Computed values

1. Ba2ScGaO5 (space group Imma), ion: Ni2+, site: Sc: NEVPT2 energy of Ni²⁺'s ³T2 band 0.81 eV, energy of Ni²⁺'s ³T1(F) band 1.46 eV, energy of Ni²⁺'s ³T1(P) band 3.16 eV
2. Y6Mg7Ga8O28 (space group P-1): NEVPT2 energy of Ni²⁺'s ³T2 band 0.87 eV, energy of Ni²⁺'s ³T1(F) band 1.51 eV, energy of Ni²⁺'s ³T1(P) band 3.16 eV
3. α-magnesium chloride, ion: Ni2+, site: Mg: NEVPT2 energy of Ni²⁺'s ³T2 band 0.89 eV, energy of Ni²⁺'s ³T1(F) band 1.51 eV, energy of Ni²⁺'s ³T1(P) band 3.11 eV
4. Cs2Mg2(SO4)3 (space group P213): NEVPT2 energy of Ni²⁺'s ³T2 band 0.75 eV, energy of Ni²⁺'s ³T1(F) band 1.29 eV, energy of Ni²⁺'s ³T1(P) band 3.01 eV